DFT results

compound; symmetry; method; Vzz(Cs) [×10²¹ V/m²]; asymmetry parameter η of the Cs EFG tensor; magnitude of the Cs quadrupole coupling constant [MHz]; highest nuclear quadrupole resonance frequency of cesium [MHz]; Vzz(Se) [×10²¹ V/m²]; asymmetry parameter η of the Se EFG tensor
CsAuSe₄; No. 63; r2SCAN+rVV10; -9.74; 0.12; 0.807; 0.173; -50.0; 0.77